Simulation summary

Calculations on Ti(NMe2)4 adsorbed on Ge(100)-(2×1), with one OH and one H on each dimer, and every OH on the same side of the row (coverage 0.78 per nm², intact) with r2SCAN+rVV10 (remark: at best metastable, as a reacted form is lower in r2SCAN+rVV10) yield a deformation energy of the surface of 1.80 eV, a deformation energy of the adsorbate of 1.19 eV, a ΔE_int of the deformed adsorbate and slab of -4.00 eV and a nonlocal vdW term of the adsorption energy of -0.79 eV.

With r2SCAN+rVV10, we obtain for Pt(MeCp)Me3 adsorbed on fluorinated anatase TiO2(101), with 5.2 terminal F and 5.2 bridging F per nm² (coverage 0.86 per nm², intact) (remark: the gap nearly closes, so it's sensitive to the cell and method) a deformation energy of the surface of 0.17 eV, a deformation energy of the adsorbate of 0.09 eV, a ΔE_int of the deformed adsorbate and slab of -1.04 eV and a nonlocal vdW term of the adsorption energy of -0.41 eV.

With r2SCAN+rVV10, we obtain for CF2 on C-type (bixbyite) Y2O3(111) after fluorination to 9.3 F per square nanometre (coverage 0.52 per nm², intact) (remark: one of several forms of this termination; at best metastable, as a reacted form is lower in r2SCAN+rVV10) a deformation energy of the surface of 0.81 eV, a deformation energy of the adsorbate of 0.62 eV, a ΔE_int of the deformed adsorbate and slab of -3.30 eV, a nonlocal vdW term of the adsorption energy of -0.19 eV, a change in vibrational zero-point energy (ZPE) due to adsorption of 0.08 eV and a largest harmonic wavenumber of the adsorbed species of 1095 cm-1.

Calculations on Mo(C6H6)2/RuO2(110), clean surface (coverage 0.85 per nm², intact) with r2SCAN+rVV10 (remark: partly dissociated, with a bond stretched by over 18%; the slab's magnetism is unchecked; the slab's magnetism is probably much exaggerated; at best metastable, as a reacted form is lower in r2SCAN+rVV10) yield a deformation energy of the surface of 2.04 eV, a ΔE_int of the deformed adsorbate and slab of -10.68 eV and a nonlocal vdW term of the adsorption energy of -0.83 eV.

Calculations on atomic N adsorbed on bare tetragonal SrTiO3(001), SrO-ended (coverage 0.83 per nm²) with r2SCAN+rVV10 (remark: the real surface's reconstruction is left out; a bond of the surface opens) yield a deformation energy of the surface of 2.48 eV, a ΔE_int of the deformed adsorbate and slab of -4.69 eV, a nonlocal vdW term of the adsorption energy of -0.07 eV, a change in vibrational zero-point energy (ZPE) due to adsorption of 0.09 eV and a largest harmonic wavenumber of the adsorbed species of 1102 cm-1.